Simulation summary

* adsorbed Al(CH3)F on Al-terminated Al3Ta(110): rev-vdW-DF2 shortest bond from adsorbate Al to surface Ta 2.69 Å, shortest bond from adsorbate Al to surface Al 2.80 Å, shortest bond from adsorbate F to surface Al 1.90 Å, Al-C bond length within the adsorbate 1.96 Å, C-H bond length within the adsorbate 1.10 Å, Al-F bond length within the adsorbate 1.86 Å